Benchmark for CsCl-type GdAl

Density: calculated: r2SCAN 6.37 g/cm³ | measured: 5.937 g/cm³ (cubic, X-ray density)